According to HSE12, a V_Al^× center (site 2 of 2) in Ga3Al4As7 (Imm2, no. 44) (cell size N_atoms = 28) (remark: doubtful: a hybrid seldom loses a moment, so this one has probably kept a false state from its start) has a theoretical widest gap near the Fermi level of 1.392 eV, a theoretical gap between filled and empty levels of 0.000 eV, a net spin moment of the cell of 0.000 μB and a largest spin moment on one atom of 0.039 μB. At the r2SCAN level, the (0001) Ag3Ga2 surface (R-3, no. 148) (film thickness 10.7 Å) shows a mean distance to the nearest neighbour of 2.638 Å, a distance between the film's outermost nuclei of 8.737 Å and a shortest distance between two atoms of 2.502 Å.